PBEsol (partly with r²SCAN force constants) + T-matrix gives a Pt atom occupying a C lattice site in 3C-SiC (space group F4̄3m) (neutral) (remark: not checked against measurements; from a small supercell, whose images affect the defect strongly) a resonant phonon-scattering frequency of 2.7 THz.
PBEsol (partly with r²SCAN force constants) + T-matrix gives interstitial Cl in C (space group Fd-3m) (charge +1) (remark: not checked against measurements; from a small supercell, whose images affect the defect strongly) a resonant phonon-scattering frequency of 5.8 THz.
r²SCAN + T-matrix predicts that a Mo atom occupying an Al lattice site in AlN (charge +3) (remark: not checked against measurements; the defect's scattering is probably a little low; a weak resonance can come from the cell's size) has a resonant phonon-scattering frequency of 4.5 THz.